compound; system; method; remark; log10(equilibrium coverage) of the molecularly adsorbed species at 250 °C, as a fraction of sites and with reactions neglected
methylated amorphous SiO2 as a model for SiOCH, with 2.8 Si–CH3 nm⁻² and 1.4 OH nm⁻²; SiHCl3 adsorbed, 1.45 nm² periodic slab, gas held at 10 Pa; transition-state theory on HSE06-D3(BJ)//r2SCAN+rVV10; "not checked against measurements; one patch of a glass that a learned potential made; the slab may have a lower form"; -6.6
a-Si3N4 with an areal density of 4.3 per nm² for NH2 and 4.3 per nm² for NH; aniline adsorbed, 1.16 nm² periodic slab, gas held at 10 Pa; transition-state theory on HSE06-D3(BJ)//r2SCAN+rVV10; "not checked against measurements; one patch of a glass that a learned potential made; the reference surface relaxed to a lower form; the slab has a lower form"; -4.4